compound; space group; case; functional; remark; result
alpha-quartz silicon(IV) oxide; P3₂21; Mg(Si)-C(Si), charge -1, C1 symmetry, local vibrational mode: the 2nd highest of 2; r²SCAN; its lab check passed, but had no case like this; Δω_harm (¹²C→¹³C at defect C) -32.4 cm⁻¹
monoclinic hafnium dioxide; P2₁/c; Nb(Hf)-C(O), charge +2, at a 3-fold site of O, C1 symmetry, local vibrational mode: the only one, mainly a stretch of O-C; r²SCAN; its lab check passed, but had no case like this; "Δω_harm (¹²C→¹³C at defect C) -22.9 cm⁻¹; harmonic wavenumber shift Δν for ¹⁸O-for-¹⁶O substitution at one oxygen atom 1.42 Å from the defect's carbon -17.3 cm⁻¹"
α-aluminium oxide; R3̄c; Hᵢ-Hᵢ, charge +2, C1 symmetry, local vibrational mode: the 2nd highest of 6, mainly a stretch of O-H; r²SCAN; rough, as the stretch pulls hard on its neighbours; "harmonic isotopic wavenumber shift for H → D substitution at both H sites of the defect -872.8 cm⁻¹; harmonic H/D frequency ratio with both H atoms of the defect replaced by D 1.372; harmonic wavenumber shift Δν for ¹⁸O-for-¹⁶O substitution at one oxygen atom 0.99 Å from the defect's hydrogen -10.4 cm⁻¹"
β-Si3N4; P63/m; C on N's site next to Ge on Si's site, charge -1, C1 symmetry, local vibrational mode: the only one; r²SCAN; -; Δω_harm (¹²C→¹³C at defect C) -34.7 cm⁻¹
diamond cubic Si; Fd-3m; Pt on Si's site next to interstitial O, charge +1, Cs symmetry, local vibrational mode: the highest of 2, an asymmetric Si-O-Si stretch; r²SCAN; -; harmonic wavenumber shift Δν on substituting ¹⁸O for ¹⁶O at the defect's oxygen site -51.5 cm⁻¹
4H-carborundum; P6₃mc; F(C)-C(Si), 4H polytype, charge 0, Cs symmetry, local vibrational mode: the only one, mostly of atoms other than the defect's C and F, in a phonon gap; r²SCAN; its lab check passed, but had no case like this; Δω_harm (¹²C→¹³C at defect C) -1.0 cm⁻¹
wurtzite GaN; P63mc; N on Ga's site, charge 0, C3v symmetry, local vibrational mode: the 2nd highest of 4 found about its light atoms, degenerate, in a phonon gap; r²SCAN; "its lab check passed, but had no case like this; the structure may be metastable in r2SCAN; further local modes may be missing; may depend on the cell's size and k-points"; ν_harm(¹⁵N) − ν_harm(¹⁴N) for isotopic substitution of the defect N -5.8 cm⁻¹